Simulation summary

We ran optB88-vdW//rev-vdW-DF2 on scission of surface-bound SiF2CH3 into surface-bound CH3 and SiF2 on W(110) (remark: not checked against measurements) and found that its energy of reaction with all species adsorbed separately is -0.07 eV.
When the loss of one H atom from adsorbed CH2N to the Mo(321) surface, leaving HCN* and H* is calculated with optB88-vdW//rev-vdW-DF2 (remark: not checked against measurements), the energy of reaction with all species adsorbed separately is -0.40 eV.
When the loss of one H atom from adsorbed CH3NHCHCH2 to the Co(0001) surface, leaving CH3NHCCH2* and H* is calculated with RPBE//rev-vdW-DF2 (remark: not checked against measurements), the energy of reaction with all species adsorbed separately is 0.00 eV.
When the reaction Si-H* + Ru(tmm)(CO)3 → Si-Ru(CO)3(tmm·H)* (Ru(tmm)(CO)3 = tricarbonyl(trimethylenemethane)ruthenium) on Si(100)-(2×1), with one H on each dimer atom (1.18 nm² cell) is calculated with r²SCAN+rVV10 (remark: not checked against measurements), the reaction energy to the adsorbed products, relative to the separated reactants is -0.75 eV.
When the step in which adsorbed Ru(CH3)F4 and adsorbed H react to give adsorbed RuF4 and adsorbed CH4 on Ru(0001) is calculated with rev-vdW-DF2 (remark: this method puts whole depositions too far uphill), the energy of reaction with all species adsorbed separately is 0.10 eV.
We ran r²SCAN+rVV10//rev-vdW-DF2 on Ir(cyclo[CH2CH2CHCHCH2CHCHCH])* → Ir* + cyclo[CH2CH2CHCHCH2CHCHCH]* on Al/Ir-terminated IrAl(110) (remark: this method puts whole depositions too far uphill) and found that its energy of reaction with all species adsorbed separately is 1.11 eV.
We ran RPBE//rev-vdW-DF2 on the dissociation of CH3O* into CH3* and O* on Si-terminated hexagonal MoSi2(10-11) (remark: not checked against measurements) and found that its energy of reaction with all species adsorbed separately is -1.01 eV.
When the dissociation of adsorbed CHCHCCH into adsorbed CHCHC and CH on Ni/Si-terminated NiSi(010) (lattice parameters b < a < c) is calculated with RPBE//rev-vdW-DF2 (remark: not checked against measurements), the energy of reaction with all species adsorbed separately is 0.07 eV.
When the reaction Si-O + HF → Si-F + H-O of one molecule with one Si-O bond in Si40O40N18C10H14 model of amorphous SiOCN with 11 at.% hydrogen (Si–O scission at a site chosen as representative, 1.66 Å bond, target Si bound to 2 O, 1 N and 1 C, leaving-group O shared by 2 Si with a bridging angle of 120°) is calculated with PBE0-D3(BJ) on r²SCAN+rVV10 geometries (remark: the same calculation in r2SCAN+rVV10 missed its lab check on reaction energies; the glass is a bond-switching model; the attacked bond doesn't fully break), the ΔE_r with respect to the isolated gas molecule and the empty glass host (exothermic if < 0) is 0.49 eV.
We ran optB88-vdW//r²SCAN+rVV10 on the reaction [C6H4N3]* + Ru(tmm)(CO)3 → [C6H4N3]Ru(tmm)(CO)2* + CO (Ru(tmm)(CO)3 = tricarbonyl(trimethylenemethane)ruthenium) at a full inhibitor layer of benzotriazole (bound by benzotriazole + NH2* → C6H4N3* + NH3; 3.4 per nm²), less one molecule per cell, on amorphous Si3N4 film surface with NH2 and NH site densities of 4.3 and 4.3 nm⁻², respectively (surface cell area 1.16 nm²) (remark: not checked against measurements; its edge-sharing tetrahedra may be unusually reactive; one patch of a glass that a learned potential made; the slab has a lower form) and found that its reaction energy to the adsorbed products, relative to the separated reactants is 0.42 eV and its overall energy change of reaction from isolated reactants to isolated products is 0.43 eV.
We ran r²SCAN+rVV10//rev-vdW-DF2 on the reaction TiCpCl2* → TiCpCl* + Cl* on Si-terminated C49-TiSi2(021) (axes a < c < b) (remark: this method puts whole depositions too far uphill; the surface itself rearranges) and found that its energy of reaction with all species adsorbed separately is -0.15 eV.
We ran RPBE//rev-vdW-DF2 on the formation of Mo(NH)F3* and H* from Mo(NH2)F3* on the Mo/N-terminated β-Mo2N(001) slab (remark: this method puts whole depositions too far uphill) and found that its energy of reaction with all species adsorbed separately is -0.05 eV.
When the reaction CHNH2* → CNH2* + H* on N/Ti-terminated TiN(100) is calculated with r²SCAN+rVV10//rev-vdW-DF2 (remark: not checked against measurements), the energy of reaction with all species adsorbed separately is 1.18 eV.
We ran RPBE//rev-vdW-DF2 on HCl* → Cl* + H* on Si-terminated NbSi2(10-12) (remark: not checked against measurements) and found that its energy of reaction with all species adsorbed separately is -1.36 eV.
When the decomposition of surface-bound AlH(CH3)Br to surface-bound AlHBr and CH3 on aluminum-terminated Al3Ti(110) is calculated with optB88-vdW//rev-vdW-DF2 (remark: this method puts whole depositions too far uphill), the energy of reaction with all species adsorbed separately is 0.44 eV.
When the reaction Br* + H* → HBr(g) (recombinative desorption) at an atom of a step's edge and a top atom bonded to it (Si-Br and C-H) on 4H-SiC(000-1) with bilayer-height steps and H termination away from the reaction site (2.62 nm² supercell) is calculated with r²SCAN+rVV10 (remark: not checked against measurements), the net reaction energy to the desorbed, separated products is 3.93 eV, the E_rxn, adsorbed final state, no desorption is 3.54 eV and the desorption energy E_des (gaseous product) is 0.39 eV.
When cyclo[CH(CH2CH3)CH2CH2CH2CH2]_ads → cyclo[C(CH2CH3)CH2CH2CH2CH2]_ads + H_ads at the iridium (111) surface is calculated with rev-vdW-DF2 (remark: not checked against measurements), the energy of reaction with all species adsorbed separately is 0.13 eV.
We ran RPBE//rev-vdW-DF2 on the reaction CCHCHCHC* → CCHCCHC* + H* on Ni(111) (remark: not checked against measurements) and found that its energy of reaction with all species adsorbed separately is 1.11 eV.
When the reaction HCOOH* + Cl* → HCOO* + HCl* on Rh(111) is calculated with rev-vdW-DF2 (remark: not checked against measurements), the energy of reaction with all species adsorbed separately is 0.90 eV.
We ran ωB97M-V//r²SCAN+rVV10 on the reaction Ru(tmm)(CO)3 → Ru(tmm)(CO)2* + CO (Ru(tmm)(CO)3 = tricarbonyl(trimethylenemethane)ruthenium) at a full inhibitor layer of methanesulfonic acid (bound by MeSO3H + OH* → CH3SO3* + H2O; 3.4 per nm²), less one molecule per cell, on amorphous SiO2 with 4.1 OH per nm² (1.45 nm² cell) (remark: not checked against measurements; a product has no bond to the surface, and might desorb; one patch of a glass that a learned potential made; the slab has a lower form) and found that its reaction energy to the adsorbed products, relative to the separated reactants is 0.66 eV and its overall energy change of reaction from isolated reactants to isolated products is 0.95 eV.
When *Ta(NH)Br4 → *Ta(HBr)NBr3 on ε-TaN(10-11) (N-terminated) is calculated with RPBE//rev-vdW-DF2 (remark: this method puts whole depositions too far uphill), the energy of reaction with all species adsorbed separately is 1.41 eV.
When Cl atom transfer from adsorbed SiClI3 to the Si-terminated Mo3Si(110) surface, leaving SiI3* is calculated with optB88-vdW//rev-vdW-DF2 (remark: not checked against measurements), the energy of reaction with all species adsorbed separately is -0.23 eV.
When the loss of one O atom from adsorbed CH2C(O)CHN(CH2)CH2O to the Cu(111) surface, leaving CH2N(CH2)CHC(CH2)O* and O* is calculated with rev-vdW-DF2 (remark: not checked against measurements), the energy of reaction with all species adsorbed separately is 0.51 eV.
We ran r²SCAN+rVV10//rev-vdW-DF2 on the reaction Pt(CH3)* → Pt(CH2)* + H* on Si-terminated PtSi(011) (axes b < a < c) (remark: this method puts whole depositions too far uphill) and found that its energy of reaction with all species adsorbed separately is -0.05 eV.
When the reaction NiCl2* + SiCl3* → NiCl* + SiCl4* on Ni-terminated δ-Ni2Si(100) (axes b < a < c) is calculated with RPBE//rev-vdW-DF2 (remark: this method puts whole depositions too far uphill), the energy of reaction with all species adsorbed separately is 0.90 eV.
We ran r²SCAN+rVV10 on the reaction O-H* + SiMe(NMe2)3 → O-SiMe(NMe2)2* + HNMe2 (SiMe(NMe2)3 = tris(dimethylamino)(methyl)silane) on amorphous HfO2 with 6.7 OH/nm² (surface cell area 1.19 nm²) (remark: not checked against measurements; one patch of a glass that a learned potential made) and found that its reaction energy to the adsorbed products, relative to the separated reactants is -1.63 eV, its overall energy change of reaction from isolated reactants to isolated products is -1.08 eV, its annealed-surface reaction energy, separated reactants to separated products is -1.21 eV and its desorption energy E_des of the gas-phase product is 0.55 eV.
We ran HSE06-D3(BJ)//r²SCAN+rVV10 with a CCSD(T) cluster correction on the reaction CH3* + H* → CH4(g) (recombinative desorption) at the two atoms of the upper terrace's last dimer (Si-CH3 and Ge-H) on otherwise H-covered Si(001)-2×1 with rebonded SB steps (4.73 nm² cell) (remark: not checked against measurements) and found that its net reaction energy to the desorbed, separated products is 1.54 eV, its E_rxn, adsorbed final state, no desorption is 1.38 eV and its desorption energy E_des (gaseous product) is 0.17 eV.
We ran r²SCAN+rVV10//rev-vdW-DF2 on the decomposition of surface-bound Ta(C2H5)Cl4 to surface-bound TaCl4 and C2H5 on aluminum-terminated Al3Ta(110) (remark: this method puts whole depositions too far uphill; the program warned about an electronic state) and found that its energy of reaction with all species adsorbed separately is -0.76 eV.